DFT results

Within a dielectric-dependent hybrid+SOC, the interface of PbGe₀.₅Hf₀.₅O₃ with KNbO₃ on KNbO₃(001) is found to have a band offset VBM(first layer) − VBM(second layer) of 0.667 eV, a calculated band gap Eg of the first layer of 3.339 eV and a calculated band gap Eg of the second layer of 2.889 eV.